Calculations on Zr in place of one Ru atom 0.7 Å below the Ru(10-10) surface with rev-vdW-DF2 (remark: this method missed its lab check on pure metals) yield a ΔE_sub (Zr from Zr(s), Ru to Ru(s)) of -1.42 eV and a ΔE_seg (this site minus the equivalent site at 4.6 Å depth) of -1.00 eV.
Calculations on a Ga atom (bonded to 4 O; 2.91 Å from the defect) at an O vacancy with one H 2.7 Å away (charge -1; as H on metal; the missing O was bonded to 1 Ga and 2 Zn; the metals nearest to the vacant site are Ga at 1.4 Å, Zn at 1.8 Å, Ga at 2.9 Å, Zn at 3.4 Å and Ga at 3.7 Å) in amorphous InGaZnO4 with a low mass density of 5.53 g cm⁻³ with LAK on r2SCAN geometries (remark: such values missed their lab check; a learned potential made the glass; metals trap two of the electrons, and in HSE06 such forms are almost never as stable as charge +1) yield a ⁷¹Ga C_Q of -8.6 MHz.
Calculations on adsorption structure of SiF4 on bare, non-hydroxylated β-Ga2O3(010) (coverage 0.73 per nm², reacted: split into SiF3 (on Ga and O) and F (on Ga), 1 Si-F bond opened) with RPBE-D3//r2SCAN+rVV10 (remark: not checked against measurements; the surface is metastable, as it has a lower form; other products may be lower) yield a reactive adsorption energy relative to the gas-phase molecule (negative = exothermic) of -1.95 eV.
With r2SCAN on PBEsol geometries, we obtain for randomly placed Ni atoms on Al sites in Ni3Al [Pm-3m] (5.8 per 100 lattice sites, or 23% of the Al sites, begun with parallel moments) (remark: any ferromagnetism of this host is weak, and may not be real; this functional tends to overestimate metals' moments) a g(EF), electronic density of states per atom at the Fermi level of 0.73 states/(eV atom).